Calculations on Ga2In2AsPSb2 in Cm with PET-MAD-S 1.6 (machine-learned potential) yield a K_0 of 52 GPa.

Calculations on the (0001) surface of Ga3NO3 in P63/m (6.2 Å film) with HSE06@PBE yield a calculated E_g of 3.01 eV.

With RPBE, we obtain for the (1 1 0) surface plane of bcc indium metal (t_film = 5.4 Å) (remark: doubtful: it includes the strain energy of another functional's geometry) a surface energy σ of 0.21 J/m2. In the lab, In (phase not stated) shows a mean surface energy of 0.674 J/m² (high temperature, printed temperature unit doubtful).

With GGA-PBE, we obtain for the (001) surface of AlTaO4 in C2/m (18.5 Å film) a calculated E_g of 3.91 eV.

Calculations on the (0 1 0) surface plane of GaLi2 in Cmcm (t_film = 18.7 Å) with GGA-PBEsol yield a surface energy σ of 1.31 J/m2.

With HSE06@PBE, we obtain for the (11-20) surface plane of α-germanium monotelluride in R3m (t_film = 10.4 Å) an EA of 4.00 eV. As measured, GeTe (R3m) has an electron affinity of 4.2 eV (2e+20 carriers per cm³, from Al-Al2O3-GeTe junction, tunnelling).

With GGA-PBEsol, we obtain for the (010) surface of ZrTiSi4 in Amm2 (3.6 Å film) a surface energy σ of 2.24 J/m2.

Calculations on Mn2SrO4 in C2/c with r²SCAN yield a calculated largest energy gap near the Fermi level of 2.121 eV and a calculated energy of the lowest unoccupied state relative to the highest occupied state of 2.121 eV.

With B3LYP, we obtain for a neutral vacancy on the potassium sublattice (V_K) in NbTaK2O6 in Fm-3m (40-atom supercell) (remark: doubtful) a total spin magnetic moment of the cell of 1 μB.

Calculations on Br substituting for Te (site 2 of 2) in Mg4S3Te in Pm (1 in 4) with PET-OMat-S (machine-learned potential) yield a ΔE_sub of -0.05 eV.

With GGA-PBE, we obtain for Ga2In2SbP3 in Cmm2 a G_VRH of 32.65 GPa, an E_Hill of 82.29 GPa, an ω_max(Γ) of the simulation cell of 307.6 cm-1, an In4SbP3–Ga4SbP3 mixing energy (P-43m endmembers as reference) of 20.99 meV atom⁻¹, a Hill-averaged Poisson ratio of 0.260 and an empirically estimated Vickers hardness of 4.930 GPa.

Calculations on a two-dimensional (2D) nanosheet of BiSbTe3 in P21/m (2 layers thick) with PBE+D3 yield an EA of 4.37 eV.

With GGA-PBEsol, we obtain for In4CdMgO8 in F-43m an elastic stiffness coefficient c44 of 64.40 GPa.

With HSEsol, we obtain for a two-dimensional (2D) nanosheet of Cr2BrCl5 a largest atomic spin magnetic moment of 2.958 μB.

With PBE+D3(BJ), we obtain for neutral antisite molybdenum on the rhenium sublattice (Mo_Re) in ReMoS4 in Pmma (24 atoms per supercell, pure elements as reference) a defect formation energy of -1.82 eV.

With GGA-PBE, we obtain for the (1 0 0) surface plane of ReNbSi4 in C2/m (t_film = 4.0 Å) a WF of 4.51 eV.